DFT results

Calculations on Cl substituting for Se (next to 1 Mg and 3 Zn) in MgZn2SeTe2 (space group Cm) (25% Cl) with mBJ (remark: doubtful: the cells may differ in a second way, such as a distortion that only some of them made, so their differences needn't come from the stated change) yield a calculated widest gap near the Fermi level of 1.737 eV.
With HSE06, we obtain for a (110)-oriented surface of ruthenium germanide RuGe (space group Pm-3m) (4.2 Å thin film) (remark: doubtful: the k-mesh, or the interpolation on it, may be too coarse) a work function of 4.88 eV.
Calculations on the (110) surface of Rb2BrI (space group P4/mmm) (17.7 Å film) with SevenNet-l3i5 (machine-learned potential) yield a surface energy of 0.05 J/m2.
Calculations on a (010)-oriented ordered Si0.5Ge0.5 surface (space group Cm) (film thickness: 7.9 Å, termination: H) with HSEsol yield a calculated smallest direct gap of 1.805 eV.